Q: What does r2SCAN with HSE06 band edges give for cubic La3YO6 (Ia-3)?
A: The p type limit above valence band is 0.64 eV and the n type limit below conduction band is -0.21 eV.